clean W(110), reaction Hf(NEtMe)4 → Hf(NEtMe)3* + NEtMe* (Hf(NEtMe)4 = tetrakis(ethylmethylamido)hafnium) at a full inhibitor layer of butanethiol (bound by BuSH → C4H9S* + ½ H2; 6.1 per nm²), less one molecule per cell,, 1.48 nm² supercell by rev-vdW-DF2//r2SCAN+rVV10 (remark: not checked against measurements; from a constrained structure, not a true saddle; the reference layer relaxed to a lower form) → TS energy relative to separated reactants 6.85 eV, activation energy E_a referenced to the adsorbed state 7.47 eV, change in transition-state energy due to the inhibitor (inhibited − uninhibited, most favorable site on each) 9.55 eV